Computed values

At the HSE level, the (Cl_{C} + Ti_{Si}) complex in 4H-SiC (space group #186) (4H polytype, charge +2, spin 1/2, on the quasi-cubic site of C and the quasi-cubic site of Si, about Cs symmetry, nucleus: Si with 4 C at 1.85 to 1.94 Å, 2.67 Å from the atom with the most spin, mean of 2 alike) (remark: the isotropic part lacks core polarization) shows a smallest-magnitude principal value of the ²⁹Si hyperfine tensor of -18.0 MHz, an intermediate-magnitude principal value of the ²⁹Si hyperfine tensor of -19.1 MHz and a silicon-29 hyperfine interaction along the principal axis of strongest coupling of -21.3 MHz.
At the HSE level, the (Pt_{Si} + Li_{i}) complex in diamond cubic Si (charge -1, spin 1, about Cs symmetry, nucleus: Si with 1 Pt at 2.33 Å, 3 Si at 2.34 to 2.35 Å and 1 Li at 2.63 Å, 2.33 Å from the atom with the most spin) (remark: the ground state is unsure; sensitive to the k-mesh; rough, as it's sensitive to the k-mesh; the isotropic part lacks core polarization) shows a smallest-magnitude principal value of the ²⁹Si hyperfine tensor of -1.46 MHz, an intermediate-magnitude principal value of the ²⁹Si hyperfine tensor of -2.09 MHz and a silicon-29 hyperfine interaction along the principal axis of strongest coupling of -18.2 MHz.
According to HSE, Si on Hf's site next to Si on Hf's site in HfSiO4 (space group I41/amd) (charge +1, spin 1/2, about C1 symmetry, nucleus: Si with 4 O at 1.60 to 1.71 Å, part of the defect, 7.07 Å from the atom with the most spin) (remark: the isotropic part lacks core polarization) has a smallest-magnitude principal value of the ²⁹Si hyperfine tensor of 0.01 MHz, an intermediate-magnitude principal value of the ²⁹Si hyperfine tensor of 0.06 MHz and a silicon-29 hyperfine interaction along the principal axis of strongest coupling of -0.07 MHz.
According to HSE, the (Mg_{Si} + P_{Si}) complex in beta-Si3N4 (space group #176) (charge 0, spin 1/2, about C1 symmetry, nucleus: Si with 4 N at 1.72 to 1.74 Å, 1.74 Å from the atom with the most spin, mean of 2 alike) (remark: the isotropic part lacks core polarization) has a smallest-magnitude principal value of the ²⁹Si hyperfine tensor of 28.1 MHz, an intermediate-magnitude principal value of the ²⁹Si hyperfine tensor of 28.4 MHz and a silicon-29 hyperfine interaction along the principal axis of strongest coupling of 29.2 MHz.
At the HSE level, the Mn_{i} defect in zinc-blende SiGe (space group #216) (an ordered alloy, charge +2, spin 5/2, about Td symmetry, nucleus: Si with 4 Ge at 2.40 to 2.47 Å and 1 Mn at 2.51 Å, 2.51 Å from the atom with the most spin, mean of 4 alike) (remark: the isotropic part lacks core polarization) shows a smallest-magnitude principal value of the ²⁹Si hyperfine tensor of 2.77 MHz, an intermediate-magnitude principal value of the ²⁹Si hyperfine tensor of 2.77 MHz and a silicon-29 hyperfine interaction along the principal axis of strongest coupling of 5.39 MHz.
At the HSE level, the (F_{O} + P_{Si}) complex in sinoite (Si2N2O) (charge -1, spin 1/2, about C1 symmetry, nucleus: Si with 1 O at 1.62 Å, 3 N at 1.71 to 1.74 Å and 1 P at 2.49 Å, 2.49 Å from the atom with the most spin) (remark: this charge is never the stable one; the isotropic part lacks core polarization) shows a smallest-magnitude principal value of the ²⁹Si hyperfine tensor of -8.04 MHz, an intermediate-magnitude principal value of the ²⁹Si hyperfine tensor of 11.6 MHz and a silicon-29 hyperfine interaction along the principal axis of strongest coupling of 12.3 MHz.
According to HSE, the (Al_{Si} + Li_{i}) complex in quartz (SiO2) (space group #154) (charge -1, spin 1/2, about C1 symmetry, nucleus: Si with 4 O at 1.65 to 1.73 Å, with the most spin) (remark: this charge is never the stable one; the isotropic part lacks core polarization) has a smallest-magnitude principal value of the ²⁹Si hyperfine tensor of -360 MHz, an intermediate-magnitude principal value of the ²⁹Si hyperfine tensor of -366 MHz and a silicon-29 hyperfine interaction along the principal axis of strongest coupling of -433 MHz.
According to HSE, the F_{O} defect in ZrSiO4 (space group #141) (charge 0, spin 1/2, about Cs symmetry, nucleus: Si with 4 O at 1.63 to 1.64 Å, 3.65 Å from the atom with the most spin) (remark: this charge is never the stable one; the isotropic part lacks core polarization) has a smallest-magnitude principal value of the ²⁹Si hyperfine tensor of -13.2 MHz, an intermediate-magnitude principal value of the ²⁹Si hyperfine tensor of -13.3 MHz and a silicon-29 hyperfine interaction along the principal axis of strongest coupling of -14.8 MHz.
According to HSE, the (Si_{La} + O_{i}) complex in hexagonal La2O3 (charge 0, spin 1/2, about C1 symmetry, nucleus: Si with 4 O at 1.65 to 1.66 Å, part of the defect, 3.07 Å from the atom with the most spin) (remark: this charge is never the stable one; the isotropic part lacks core polarization) has a smallest-magnitude principal value of the ²⁹Si hyperfine tensor of 15.5 MHz, an intermediate-magnitude principal value of the ²⁹Si hyperfine tensor of 16.7 MHz and a silicon-29 hyperfine interaction along the principal axis of strongest coupling of 17.6 MHz.
According to HSE, the (C_{O} + Si_{Hf}) complex in o-HfO2 (space group #29) (charge -1, spin 1/2, on the O site with 4 Hf at a mean 2.18 Å, about C1 symmetry, nucleus: Si with 3 O at 1.68 to 1.74 Å and 1 C at 1.86 Å, part of the defect, 1.86 Å from the atom with the most spin) (remark: this charge is never the stable one; the electron may be partly the host's own; the isotropic part lacks core polarization) has a smallest-magnitude principal value of the ²⁹Si hyperfine tensor of 42.1 MHz, an intermediate-magnitude principal value of the ²⁹Si hyperfine tensor of 44.4 MHz and a silicon-29 hyperfine interaction along the principal axis of strongest coupling of 46.3 MHz.
At the HSE level, the (C_{O} + Si_{Hf}) complex in ZrHfO4 (space group #7) (polar orthorhombic phase, Hf and Zr in alternate (001) planes, charge -1, spin 1/2, on the O site with 2 Hf and 2 Zr at a mean 2.19 Å, about C1 symmetry, nucleus: Si with 3 O at 1.67 to 1.74 Å and 1 C at 1.87 Å, part of the defect, 1.87 Å from the atom with the most spin) (remark: this charge is never the stable one; the isotropic part lacks core polarization) shows a smallest-magnitude principal value of the ²⁹Si hyperfine tensor of 42.0 MHz, an intermediate-magnitude principal value of the ²⁹Si hyperfine tensor of 43.9 MHz and a silicon-29 hyperfine interaction along the principal axis of strongest coupling of 46.0 MHz.